First-principles data

Q: What does DFT-LDA give for D03 Fe3Al?
A: The minimum optical phonon frequency ω_min at the Γ point (imaginary modes negative) is 223.7 cm⁻¹.

Q: What does DFT (PBE) give for MoCoZn2 (#123) (+2.25% shear strain between [001] and [110])?
A: The net magnetic moment μ is 0.43 μB per atom.

Q: What does SevenNet-l3i5 (machine-learned potential) give for NbZn2 (#227)?
A: The speed of sound (longitudinal, polycrystalline) is 5.214 km/s, the vt (polycrystal) is 2.625 km/s and the θD^el is 354.3 K.

Q: What does DFT (PBE) give for CsSrBr3 (Pnma) (+3% biaxial strain in the (001) plane)?
A: The unit-cell edge length a is 8.808 angstrom, the unit-cell parameter b is 12.27 angstrom, the length of lattice vector c is 8.014 angstrom, the density ρ is 3.529 g cm⁻³, the average distance from each atom to its closest neighbor is 3.210 angstrom and the distance from cesium to the closest atom in its first coordination shell is 3.743 angstrom.